{"compound": "bare (0001)-oriented ruthenium surface", "system": "surface Ru atom (bonded to 9 Ru, and to 2 O of the adsorbate; 0.1 Å above the adsorbate-free surface's top heavy atom; one of 2 alike) beside reacted O3 (split into 3 × O (on Ru)), coverage 0.99 per nm²", "method": "PBEsol ΔSCF on r²SCAN+rVV10 geometries", "remark": "other products may be lower", "BE(Ru 3d5/2) relative to the Fermi edge with single-line experimental calibration [eV]": 280.24, "XPS chemical shift of Ru 3d5/2 from the substrate component [eV]": 0.25}
{"compound": "clean RuAl(110) surface", "system": "surface Ru atom (bonded to H, 6 Al and 4 Ru; level with the adsorbate-free surface's top heavy atom; one of 2 alike) beside reacted SiH3(NMe2) (split into C2H7NSi (on Al and Ru) and 2 × H (on Ru)), coverage 1.00 per nm²", "method": "RPBE ΔSCF on r²SCAN+rVV10 geometries", "remark": "its lab check passed, but had no case like this; its calibration, in a metal, may not carry over; other products may be lower", "BE(Ru 3d5/2) relative to the Fermi edge with single-line experimental calibration [eV]": 278.68}